Computed values

Compound, Space group, experiment, Method, Result
HgCd4Te5, R3m, -, "AMSET without the carriers' screening of phonons (r²SCAN's bands fitted to HSE06's, with spin-orbit coupling)", "μn at 600 K from AMSET 324 cm2/V·s; AMSET thermopower at n = 10¹⁹ cm⁻³ and T = 600 K -107 uV/K; AMSET electron mobility along the second-best axis at 600 K 367 cm2/V·s; intrinsic electron–polar-phonon scattering rate at 600 K 52.0 per ps; relative contribution of polar optical phonons to electron scattering in the pure crystal at 600 K 95 %; σ (AMSET, ne = 10¹⁹ cm⁻³, T = 600 K) 315 S/cm"
Bi5Ga2O12, No. 12, -, r2SCAN, average volume per atom 14 Å^3/atom
cubic Laves phase HfNi2, -, -, r2SCAN, G 95 GPa; elastic modulus 245 GPa
Ti2InC MAX phase, -, -, "phonons alone in r²SCAN, at 300 K", electron MFP at 300 K from r²SCAN 18.3 nm
ScMgZr, I4/mmm, -, "r²SCAN, with independent particles", "extinction coefficient κ of the film at a wavelength of 248 nm 2.01; n (film, λ = 248 nm) 1.09"
Na4Ge2Te5(101), No. 2, -, r2SCAN, surface energy per unit area 0.2 J m⁻²
SnVO4, No. 109, -, r²SCAN+U, theoretical density 5.90 g/cc; energy relative to competing phases 40 meV/atom
KGd2CuS4, Cmcm, -, r2SCAN, enthalpy of formation -1.9 eV per atom
CaGeO3, No. 88, density 4.44 g/cm³ (garnet), r2SCAN, theoretical density 4.41 g/cc; energy relative to competing phases -9 meV/atom; crystal binding energy relative to isolated atoms 5.43 eV per atom
Sn2O3, No. 14, -, HSE06, calculated Eg 2.5 eV
ZrMnSi2(112), No. 71, -, PBEsol, surface energy per unit area 2.4 J m⁻²
Y2TeSe2, No. 71, -, "derived from AMSET without the carriers' screening of phonons (r²SCAN's bands fitted to HSE06's, with spin-orbit coupling), and from the phonons' Boltzmann equation (r²SCAN+rVV10)", peak p-type ZT at 600 K with the lattice thermal conductivity scaled from 300 K 0.173